First-principles data

transition-state theory on r2SCAN+rVV10 run on methylated a-SiO2 representing SiOCH, with surface densities of 2.8 nm⁻² for Si-CH3 and 1.4 nm⁻² for OH, tricarbonyl(trimethylenemethane)ruthenium adsorbed on a full inhibitor layer of butyl(dimethylamino)dimethylsilane (bound by SiMe2(nBu)(NMe2) + H* → SiC6H15* + C2H7N; 0.7 per nm²), cell footprint 1.45 nm² (remark: not checked against measurements; one patch of a glass that a learned potential made; the slab may have a lower form; with estimated vibrations) finished: Arrhenius E_a for molecular desorption at 250 °C = 0.53 eV, log₁₀ of the Arrhenius prefactor for desorption of the intact molecule, in s⁻¹, at 250 °C = 17.6, log10 of the molecular desorption rate constant in s⁻¹ at 150 °C = 11.2, log10 of the molecular desorption rate constant in s⁻¹ at 250 °C = 12.5
ωB97M-V//ωB97X-D3(BJ) run on gaseous Ir(PMe3), name: (trimethylphosphine)iridium (remark: not checked against measurements) finished: ionisation energy (vertical) = 6.71 eV, adiabatic ionisation energy = 6.53 eV
RPBE on r2SCAN geometries run on TiSi2 [Fddd], Ge migration by the interstitial mechanism, axes a < b < c (remark: not checked against measurements) finished: migration energy along [100] = 0.68 eV, migration barrier in all three dimensions = 0.88 eV, solution energy at the highest saddle point, relative to bulk Ge = 3.33 eV
r2SCAN+rVV10 with HSE06 band edges + a hydrogenic model with r2SCAN's band mass run on α-tin monoxide, Li_{Sn} (remark: an unsure finite-size correction; this method missed its lab check) finished: transition level ε(−1/0) measured from the VBM = 0.11 eV, transition level ε(−1/0) measured down from the CBM = 0.16 eV
r2SCAN-D4/SMD//B3LYP-D4 with 12 explicit outer waters run on formation of [Ru(C3H4N2)(OH)(H2O)4]²⁺ from [Ru(H2O)6]³⁺ and C3H3N2⁻ in aqueous solution with release of H2O, ligand, in any protonation state: imidazole (remark: the same calculation in ωB97M-V/SMD missed its lab check; the method's mean absolute error on like measurements is 1.9 log units) finished: log K for binding at 25 °C = 27.3
B2GP-PLYP-D3(BJ)//ωB97X-D3(BJ) run on gaseous Fe(CO)2⁻, doublet, anion of: dicarbonyliron (remark: the quartet is spin-contaminated, so the true gap may differ much; a ground state's spin is unsure) finished: quartet-state electronic energy with respect to the doublet state = 0.12 eV
HSE06 run on carbon (C) [No. 227], migration of the Sn_{C}–v_{C} pair, path: the lowest for long-range travel, charge -2 (remark: depends on the cell's size) finished: migration energy ΔE_m = 10.35 eV
detailed balance with unit sticking on rev-vdW-DF2 run on AlCp adsorbed on Al/Co-terminated CoAl(110) (remark: this method missed its lab check on binding energies) finished: log₁₀ of the desorption rate coefficient in s⁻¹ at 200 °C = -14.8, log₁₀ of the desorption rate coefficient in s⁻¹ at 300 °C = -9.5, log₁₀ of the desorption rate coefficient in s⁻¹ at 400 °C = -5.7
r2SCAN+rVV10//rev-vdW-DF2 run on the reaction Ni(tmeda)Cl2* → Ni(CH3N(CH2)CH2CH2N(CH3)CH3)Cl2* + H* on Ni/Si-terminated NiSi(111), tmeda: tetramethylethylenediamine (remark: this method puts whole depositions too far uphill; may be bound too weakly, as this method favours another spin) finished: reaction energy at infinite separation of the adsorbed species = -1.56 eV
CCSD(T)//ωB97X-D3(BJ) run on the gas-phase dissociative ionization e⁻ + BH(OMe) → B(OMe)⁺ + H + 2 e⁻ (remark: not checked against measurements) finished: reaction threshold energy from thermochemistry at 0 K = 11.32 eV
r2SCAN run on Lu-doped wurtzite AlN with Lu on 8.33% of cation sites, (0001) thin film under 0% biaxial strain, one quasirandom Al44Lu4N48 supercell (remark: the same calculation in r2SCAN+rVV10 missed its lab check) finished: ordinary component of the high-frequency dielectric tensor, E ⊥ c = 4.40, ε_zz^∞ (z ∥ c) = 4.59
ωB97M-V//PBE0-D3(BJ) run on gas-phase reaction SiH3(NiPr2) + NH3 → SiH2(NH2)(NiPr2) + H2 (remark: not checked against measurements; the barrier from the reactants' complex may be much higher) finished: H_TS − ΣH(separated reactants) at 298 K, one step = 151.9 kJ mol⁻¹, one-step free-energy barrier at T = 298 K and p = 1 bar, measured from the isolated reactants = 201 kJ mol⁻¹, one-step free-energy barrier at T = 500 K and p = 1 bar, measured from the isolated reactants = 235 kJ mol⁻¹, one-step free-energy barrier at T = 700 K and p = 1 bar, measured from the isolated reactants = 268 kJ mol⁻¹
r2SCAN+rVV10 + harmonic transition-state theory on rescaled rev-vdW-DF2 geometries and vibrations run on inward diffusion of Cl at the Al-terminated RuAl(100) surface, 1.4 Cl atoms/nm², from its most stable site on the surface to that up to 2.15 Å deep (remark: not checked against measurements; a lower route may have been missed; the saddle leads to a state with a displaced host atom) finished: log₁₀[k(200 °C)/s⁻¹] = -78.2, log₁₀[k(300 °C)/s⁻¹] = -62.5, log₁₀[k(400 °C)/s⁻¹] = -51.5
r2SCAN+rVV10 run on TMGa on the bare Cu2O(111) surface, coverage 0.81 per nm², reacted: split into GaC2H6 (on O) and CH3O (with O from the surface, unbound), 1 Ga-C bond opened (remark: not checked against measurements; other products may be lower) finished: energy change on reactive adsorption of the gas-phase molecule (negative if exothermic) = -2.36 eV
HSE06 ΔSCF on r2SCAN+rVV10 geometries run on amorphous Al2O3 surface at a coverage of 7.2 F atoms per nm², C atom (bonded to 2 H and C, and to Al of the surface) of intact adsorbed AlEt3, 0.90 nm⁻² coverage (remark: not checked against measurements; one small patch, and a learned potential made the glass; the surface is metastable, as it has a lower form; partly dissociated, with a bond stretched by over 18%; a bond of the surface opens) finished: core-level shift (CLS) of C 1s relative to carbon bonded to 2 H, one C and one Al in the free AlEt3 molecule = 1.06 eV
rev-vdW-DF2 run on substitutional Ru at a site 1.8 Å below the Ir(100) surface (remark: the real surface reconstructs, unlike this one) finished: h_Ru above the clean-surface top atomic plane = -1.81 Å, off-site displacement of Ru = 0.01 Å, Ru–Ir nearest-neighbour distance = 2.64 Å, Ru Bader charge = 0.38 e, maximum host-atom displacement Δr_max = 0.01 Å